| Formula | Symmetry | System | Functional | Remark | Result |
|---|---|---|---|---|---|
| TiSnTe | P4/nmm | - | DFT-PBEsol | - | density of states within about 0.2 eV of the Fermi level 0.397 states/eV per atom; shear modulus (Hill average) 57.00 GPa; Young's modulus (Hill average) 141.1 GPa; elastic constant C11 152.6 GPa; elastic constant C12 75.06 GPa; elastic constant C13 39.73 GPa |
| BaPtAl₃ | I4mm | - | DFT-HSE06 | - | density of states within about 0.2 eV of the Fermi level 0.436 states/eV per atom |
| InGeTe₂ | R3̄m | +1.5% biaxial strain in the (0001) plane | DFT-PBEsol | - | density of states within about 0.2 eV of the Fermi level 0.425 states/eV per atom; mean Fermi velocity 7.543 10⁵ m/s; Drude plasma energy (mean over directions) 5.426 eV; Drude plasma energy (in the basal plane) 5.254 eV; Drude plasma energy (along c) 5.754 eV; resistivity times mean free path, ρλ (mean over directions) 14.69 10⁻¹⁶ Ω m² |
| CuGaSe2 | P3m1 | - | DFT (LDA) | - | density of states within about 0.2 eV of the Fermi level 0.193 states/eV per atom |
| ThSi2-type yttrium disilicide | - | +3% biaxial strain in the (110) plane, other dimensions held | r²SCAN+SOC | - | density of states within about 0.2 eV of the Fermi level 0.398 states/eV per atom; energy relative to the unstrained cell 21.07 meV/atom; mean in-plane stress, positive in tension 5.431 GPa |
| Pb3Si2 | R-3m | - | DFT-r2SCAN | - | density of states within about 0.2 eV of the Fermi level 0.143 states/eV per atom |
| Bi2Te3-type indium(III) telluride | - | +2.4% uniaxial strain along [0001], other dimensions held | DFT-r2SCAN | - | density of states within about 0.2 eV of the Fermi level 0.266 states/eV per atom |
| Ta₂Mo₃VC₃ | P3m1 | on the lattice of Ta2Nb3VC3 | DFT-r2SCAN | - | density of states within about 0.2 eV of the Fermi level 0.468 states/eV per atom |
| Y₃Al | Pm3̄m | - | DFT-HSE06 | - | density of states within about 0.2 eV of the Fermi level 0.926 states/eV per atom; mean Fermi velocity 4.135 10⁵ m/s |
| ordered In₀.₅Ga₀.₅ | Cmcm | - | DFT (LDA) | - | density of states within about 0.2 eV of the Fermi level 0.417 states/eV per atom; mean Fermi velocity 11.43 10⁵ m/s |
| HfNbO₄ | I4̄m2 | at 16 GPa | DFT-PBEsol | - | density of states within about 0.2 eV of the Fermi level 0.517 states/eV per atom; Drude plasma energy (mean over directions) 3.284 eV; Drude plasma energy (in the basal plane) 3.717 eV; Drude plasma energy (along c) 2.174 eV; resistivity times mean free path, ρλ (mean over directions) 15.10 10⁻¹⁶ Ω m²; resistivity times mean free path, ρλ (in the basal plane) 13.37 10⁻¹⁶ Ω m² |
| TiNbN2 | Pmm2 | - | HSE12s | - | density of states within about 0.2 eV of the Fermi level 0.465 states/eV per atom; mean Fermi velocity 3.333 10⁵ m/s |
| Nb₃Mo₃AlSn | R3 | - | DFT-HSE06 | - | density of states within about 0.2 eV of the Fermi level 0.274 states/eV per atom |
| InAlPSb | R3m | - | PBEsol+D3+SOC | - | density of states within about 0.2 eV of the Fermi level 0.068 states/eV per atom |
| 2H-tantalum disulfide | - | +3% uniaxial strain along [11-20], other dimensions held | DFT (LDA) | - | density of states within about 0.2 eV of the Fermi level 0.807 states/eV per atom; energy relative to the unstrained cell 9.958 meV/atom; uniaxial stress, positive in tension 5.859 GPa |
| ordered Ga₀.₂₅In₀.₇₅As | P3̄m1 | - | r²SCAN+D3(BJ) | doubtful | density of states within about 0.2 eV of the Fermi level 0.346 states/eV per atom |